{"formula": "diamond cubic Si", "sg": "Fd-3m", "case": "Se on Si's site, net spin 0 μB at charge +2 and 1 μB at charge +1", "xc": "r2SCAN", "remark": "such energies were too low in their lab check", "vertical emission energy for radiative electron capture at charge state +2 [eV]": 0.54, "E_opt (vertical), electron photoionization to the conduction band from charge +1 [eV]": 0.59, "E_em^vert (h⁺ capture, initial q = +1) [eV]": 0.18, "Franck-Condon photoionization energy for hole release from charge +2 [eV]": 0.24}
{"formula": "SiO2(0001) (α-quartz, 9.7 geminal silanols/nm²)", "case": "surface O atom (bonded to 2 Si; 2.3 Å below the surface's top heavy atom; one of 7 alike)", "xc": "r2SCAN on r2SCAN+rVV10 geometries", "O Bader charge (ground state) [e]": -1.63, "QTAIM charge of O in the presence of the core hole, including the hole's charge [e]": -0.91}
{"formula": "wurtzite AlN with Zn on 16.7% of the cation sites and Si on 16.7% of the cation sites", "case": "(0001) film at +2% biaxial strain, one quasi-random Al32Zn8Si8N48 cell, single domain", "xc": "r2SCAN", "remark": "not checked against measurements", "e33 [C m⁻²]": 1.49, "e31 [C m⁻²]": -0.35, "e15 [C m⁻²]": -0.16, "substrate-clamped piezoelectric coefficient (e31,f) [C m⁻²]": -0.79}
{"formula": "the reaction hfac* + HCOOH* → Hhfac* + HCOO* on Ir(211)", "case": "Hhfac: hexafluoroacetylacetone (enol), hfac: hexafluoroacetylacetonate", "xc": "r2SCAN+rVV10//rev-vdW-DF2", "remark": "the same calculation in rev-vdW-DF2 missed its lab check", "activation energy relative to the separately adsorbed reactants [eV]": 0.40}
{"formula": "an isolated pair of neutral Nb and Ru atoms", "case": "lowest electronic state found, positive if the Ru end is positive", "xc": "scalar-relativistic r2SCAN", "electric dipole moment μ(r = 1.3 Å) [D]": -1.00, "electric dipole moment μ(r = 1.4 Å) [D]": -1.09, "electric dipole moment μ(r = 1.5 Å) [D]": -1.14, "electric dipole moment μ(r = 1.6 Å) [D]": -0.94, "electric dipole moment μ(r = 1.8 Å) [D]": -0.95, "electric dipole moment μ(r = 2 Å) [D]": -1.23}
{"formula": "formation of the YH2⁺/OH⁻ ion pair in electron collisions with free YH2(OH) molecules", "xc": "B2GP-PLYP-D3(BJ)//ωB97X-D3(BJ)", "remark": "not checked against measurements", "thermochemical reaction threshold ΔE(0 K) [eV]": 10.09}
{"formula": "a-InGaZnO (In:Ga:Zn = 1:4:1) with one O atom replaced by N", "case": "O site originally coordinated by three Ga atoms at 1.80, 1.81 and 2.03 Å", "xc": "HSE06 (relaxed in HSE06)", "remark": "a learned potential made the glass; not checked against measurements, and a related check on crystals missed; one site in one model; includes a lasting rearrangement of the glass", "effective two-electron correlation energy (U_eff) [eV]": 0.07}
{"formula": "gas-phase reaction AsH2 → AsH + H", "xc": "a collision-limit estimate on ωB97M-V//PBE0-D3(BJ)", "remark": "not checked against measurements", "log10 of an upper bound on the high-pressure rate constant in s⁻¹ at 200 °C": -16.2, "log10 of an upper bound on the high-pressure rate constant in s⁻¹ at 300 °C": -10.7, "log10 of an upper bound on the high-pressure rate constant in s⁻¹ at 400 °C": -6.7}
{"formula": "InGaZnO4 in a low-density amorphous state at 4.75 g/cm³", "case": "O atom (bonded to 1 In and 2 Ga; 2.25 Å from the defect) at interstitial H (charge -1; as H on metal; nearest metals Ga at 1.6 Å, Ga at 2.0 Å, Ga at 2.8 Å, Zn at 3.3 Å and In at 3.4 Å)", "xc": "HSE06 on r2SCAN geometries", "remark": "such values missed their lab check; a learned potential made the glass; usually not the lowest form at this charge", "¹⁷O quadrupole coupling constant (C_Q) [MHz]": -5.48}
{"formula": "bond scission of adsorbed SiH2OH that gives SiHOH* and H* on molybdenum (321)", "xc": "optB88-vdW//rev-vdW-DF2", "remark": "not checked against measurements", "energy of reaction with all species adsorbed separately [eV]": -0.40}
{"formula": "monoclinic ZrO2", "sg": "P21/c", "case": "Os on Zr's site, net spin 3 μB at charge +1 and 2 μB at charge 0", "xc": "r2SCAN + one-dimensional multiphonon theory with HSE06 coupling", "remark": "the host also self-traps holes; other routes probably dominate; such values missed their lab check badly, and real capture can be far faster", "direct non-radiative multiphonon capture cross-section for holes at 300 K, defect initially in charge state 0 [cm²]": 3.1e-21}
{"formula": "face-centered cubic metallic silver", "case": "single-crystalline, (001) top surface, I ∥ [110], specularity parameter p = 0 at all surfaces", "xc": "r2SCAN + a Boltzmann size-effect model", "remark": "not checked against measurements", "295 K resistivity of a square nanowire, 5 nm × 5 nm cross-section [micro-ohm cm]": 13.8, "295 K resistivity of a square nanowire, 10 nm × 10 nm cross-section [micro-ohm cm]": 8.17, "295 K resistivity of a square nanowire, 20 nm × 20 nm cross-section [micro-ohm cm]": 5.17}
{"formula": "bixbyite In2O3", "sg": "Ia-3", "case": "Na on In's site, charge -2, on the In site with 6 O at 2.18 Å, atom: O with 3 In at 2.07 to 2.16 Å and 1 Na at 2.34 Å, 2.3 Å from the defect", "xc": "r2SCAN ΔSCF", "remark": "such values missed their lab check", "O 1s binding energy shift with respect to the pristine bulk [eV]": -1.25, "initial-state term of ΔE_B(O 1s) (defective minus perfect crystal) [eV]": -1.36, "core-hole screening component of the oxygen 1s XPS chemical shift vs. the defect-free crystal [eV]": 0.11}
{"formula": "amorphous oxide with a metal composition of In:Ga:Zn = 4:2:3", "case": "In atom (bonded to 5 O; 3.76 Å from the defect) at an O vacancy holding two H (charge +2; as one H on metal and a hydroxyl; the missing O was bonded to 4 In; nearest metals In at 2.1 Å, In at 2.3 Å, In at 2.6 Å, In at 2.6 Å and In at 3.3 Å)", "xc": "HSE06 on r2SCAN geometries", "remark": "such values missed their lab check, which had only other elements; a learned potential made the glass", "quadrupole coupling constant C_Q of ¹¹⁵In [MHz]": -272}
{"formula": "the reaction WO2I* → WOI* + O* on Si-terminated tetragonal WSi2(112)", "xc": "r2SCAN+rVV10//rev-vdW-DF2", "remark": "the same calculation in rev-vdW-DF2 missed its lab check; the saddle has no imaginary mode on a rigid slab", "activation energy from the adsorbed reactant [eV]": 1.27}
{"formula": "single palladium atom on free-standing graphene with a C monovacancy under a 6% biaxial tensile strain", "xc": "RPBE on r2SCAN+rVV10 geometries", "remark": "not checked against measurements; leaving the opening costs more", "out-of-plane migration barrier through the layer from the landing site [eV]": 1.37}
{"formula": "the gas-phase dissociative ionization e⁻ + ClNO2 → NO2 + Cl⁺ + 2 e⁻", "xc": "B2GP-PLYP-D3(BJ)//ωB97X-D3(BJ)", "remark": "not checked against measurements", "thermochemical reaction threshold ΔE(0 K) [eV]": 14.21}
{"formula": "Pca2₁ Hf0.5Zr0.5O2 with 6.25% Si on the cation sites", "case": "(001) film, -3% biaxial strain, Hf15Zr15Si2O64 SQS cell, homogeneous polarization switching with polar and spacer layers interchanged", "xc": "HSE06 on r2SCAN+rVV10 geometries", "remark": "not checked against measurements", "ferroelectric switching barrier [meV per formula unit]": 66.3}
{"formula": "CH3CC adsorbed on the W(110) surface", "xc": "r2SCAN+rVV10//rev-vdW-DF2", "remark": "the same calculation in rev-vdW-DF2 missed its lab check", "formation energy (reference species: CH4(g), H2(g)) [eV]": 1.17}
{"formula": "antimony–platinum neutral-atom pair in isolation", "case": "lowest state found, head-on (180° c.m. scattering), c.m. energies", "xc": "scalar-relativistic PBE0", "remark": "not checked against measurements", "distance of closest approach at 300 eV [Å]": 1.015, "distance of closest approach at 1000 eV [Å]": 0.761, "distance of closest approach at 3000 eV [Å]": 0.561}
{"formula": "wurtzite gallium mononitride", "case": "pair made of a H interstitial and an In atom occupying a Ga lattice site, charge -1, Cs symmetry, local vibrational mode: the 2nd highest of 3", "xc": "r2SCAN", "harmonic frequency [cm⁻¹]": 1374, "harmonic frequency calculated in the 72-atom host supercell with one k-point [cm⁻¹]": 1387, "harmonic wavenumber with deuterium substituted for the hydrogen atom of the defect [cm⁻¹]": 1001}
{"formula": "Hf0.5Zr0.5O2 (polar orthorhombic, No. 29) doped with Ga and Ta on 6.25% and 6.25% of the cation sites respectively", "case": "fully relaxed Hf14Zr14Ga2Ta2O64 supercell, one special quasi-random structure", "xc": "HSE06", "average low-frequency dielectric constant at constant strain": 24.0, "long-axis (a) static dielectric constant, strain-clamped": 19.7, "static dielectric constant along b at fixed strain": 26.5, "clamped static relative permittivity along the polar axis c": 25.7}
{"formula": "the reaction N2H4* → 2 NH2* on Rh(211)", "xc": "harmonic transition-state theory on RPBE//rev-vdW-DF2", "log10 of the rate constant of the forward reaction in s⁻¹ at 200 °C": 11.5, "log10 of the rate constant of the forward reaction in s⁻¹ at 300 °C": 11.9, "log10 of the rate constant of the forward reaction in s⁻¹ at 400 °C": 12.2, "log10 of the reverse rate constant in s⁻¹ at 300 °C, per site at unit coverages": -7.6, "log10 of the reactive sticking coefficient at 300 °C": 0.0}
{"formula": "clean Cu(111) surface", "case": "surface Cu atom (bonded to 9 Cu, and to Cl of the adsorbate; level with the adsorbate-free surface's top heavy atom; one of 8 alike) beside reacted CCl4 (split into CCl2 (on Cu) and 2 × Cl (on Cu)), adsorbate coverage of 1.14 per nm²", "xc": "r2SCAN on r2SCAN+rVV10 geometries", "remark": "other products may be lower", "Cu Bader charge (ground state) [e]": 0.12, "QTAIM charge of Cu in the presence of the core hole, including the hole's charge [e]": 0.62, "initial-state Cu 2p3/2 CLS range over like atoms (max − min) [eV]": 0.25}